Formula	Space group	Theory	Calculated min. direct gap [eV]
Ni$_{2}$O$_{4}$Si spinel	-	HSE	5.26
AlFeNa$_{2}$O$_{4}$	Pc, No. 7	r²SCAN+U	3.68